At the EAM (force field) level, the (100) surface of TaW5 (C2/m) (9.5 Å film) shows a γ_surf of 2.94 J m-2.
At the DFT-r2SCAN level, the (1 1 0) surface of Ta₂MnFe (#123) (4.3 Å thick film) shows a γ_surf of 2.68 J m-2.
At the rev-vdW-DF2 level, the (101̄0) surface of HfPdSi (#189) (7.6 Å thick film) (remark: doubtful: it includes the strain energy of another functional's geometry) shows a γ_surf of 2.21 J m-2.
According to DFT-HSE06, the (0 1 0) surface of yttrium niobate (YNbO₄) (#13) (10.8 Å thick film) has a γ_surf of 1.34 J m-2.
At the PET-MAD-S 1.6 (machine-learned potential) level, the (0 0 1) surface of Ti₈In (#139) (3.9 Å thick film) shows a γ_surf of 1.72 J m-2.
At the r²SCAN+D3(BJ)-ATM level, the (112̄0) surface of ZrCuGa (#187) (10.4 Å thick film) (remark: doubtful: it includes the strain energy of another functional's geometry) shows a γ_surf of 2.26 J m-2.
At the PET-OMat-S (machine-learned potential) level, the (11-20) surface of SrScPt2Ga2 (P-3m1) (8.8 Å film) shows a γ_surf of 1.04 J m-2.
At the PET-OMat-S (machine-learned potential) level, the (1 1 0) surface of MgHfNiZn (#216) (8.9 Å thick film) shows a γ_surf of 1.37 J m-2.
According to DFT-HSE06, the (1 0 0) surface of AlTiTaO₆ (#102) (6.9 Å thick film) has a γ_surf of 1.12 J m-2.
At the DFT-PBEsol level, the (0 0 1) surface of SrReF₆ (#225) (13.0 Å thick film) shows a γ_surf of 0.28 J m-2.
According to SevenNet-0 (machine-learned potential), the (112̄0) surface of Au₃Cu (#166) (8.5 Å thick film) has a γ_surf of 0.99 J m-2.
According to HSE12+SOC, the (1 1 0) surface of Ti₂TaGe (#123) (11.7 Å thick film) (remark: doubtful: it includes the strain energy of another functional's geometry) has a γ_surf of 2.06 J m-2.